We ran DFT (r2SCAN) on a (11-20) film of Rh2CoAl (about 8 Å thick) and found that its magnetic moment is 0.59 μB per atom.